Simulation summary

crystal & space group & functional & c-axis CTE at 300 K (r2SCAN) [ppm/K] \\
\hline
intermetallic WOsBe & Ima2, #46 & r²SCAN, quasi-harmonic to first order & 5.4 \\